Computed values

Formula & Space group & Case & Method & Remark & Result \\
\hline
monoclinic Mg3O6W (001) surface & #14 & 11.3 Å film & MS1 & - & IP 5.85 eV \\
tetragonal Pd2Ti & #139 & tin at the palladium position, 1 in 18 & DFT (PBEsol) & - & density of states within about 0.4 eV of the Fermi energy 0.575 states/eV per atom \\
HfTi2SiC4 & P3m1 & (11-20) surface, 6.7 Å film & hybrid DFT (HSE06) & - & average nearest-neighbour interatomic distance 1.930 Å; extent of the slab's atomic coordinates along the surface normal 5.258 Å; smallest interatomic separation 1.786 Å \\
orthorhombic Ba2IrO3 & #71 & - & r²SCAN+rVV10 & - & formation energy from the elements -2.17 eV atom⁻¹ \\
tetragonal ordered W0.5Mo0.5Pt2 (110) surface & #123 & 3.9 Å film & PET-OMAD-S (machine-learned potential) & - & surface formation energy 2.55 J/m2 \\
Cd2Sr & - & (110) film, about 11 Å thick, with Ag for the outermost Cd & DFT (PBEsol) & - & average nearest-neighbour interatomic distance 2.968 Å; vertical distance between the top and bottom atoms 9.398 Å; d_NN between a substituted site and the rest of the film 2.733 Å \\
Y4SiGeS2 & I-4m2 & - & r²SCAN+SOC & - & density of states within about 0.2 eV of the Fermi energy 0.156 states/eV per atom \\
TaGa2Al & I4/mmm & - & DFT (PBEsol) & without LO-TO splitting & highest Γ-point phonon frequency 338 cm-1 \\
Ba6PtS5 & C2/m & neutral S vacancy (site 3 of 3), 36-atom cell & DSH & - & calculated largest spacing between adjacent energy levels near the Fermi level 2.773 eV \\
hexagonal Au3Cu2In3Pd & #189 & - & hybrid DFT (HSE06) & - & density of states within about 0.2 eV of the Fermi energy 0.286 states/eV per atom \\
orthorhombic MgRhSi2 (010) surface & #63 & 17.9 Å film & DFT (r2SCAN) & - & surface formation energy 1.20 J/m2 \\
GeSi5C2 & P3m1 & S substituting for C (next to 4 Si), 1 in 8 & DFT (PBEsol) & doubtful: the cell, or its vacuum, may be too small for this result & energy of substitution -0.70 eV \\
monoclinic AgCu8NiPt2 & #10 & neutral copper antisite on the platinum site, 24-atom cell, from the pure elements & hybrid DFT (HSE06) & doubtful: it includes the strain energy of another functional's geometry & energy of formation 0.40 eV \\
La5YSb6 & C2/m & - & DFT (r2SCAN) & - & density of states within about 0.4 eV of the Fermi energy 0.116 states/eV per atom \\
tetragonal MoNi2Pt & #139 & neutral molybdenum-site vacancy, 32-atom cell & optB88-vdW & - & density of states within about 0.4 eV of the Fermi energy 0.884 states/eV per atom \\
Ba3CaTeSe3 & Amm2 & - & PBEsol+D3(BJ) & doubtful: it includes the strain energy of another functional's geometry & alloy formation enthalpy from the Cmmm parent compounds Ba3CaSe4 and Ba3CaTe4 6.304 meV atom⁻¹ \\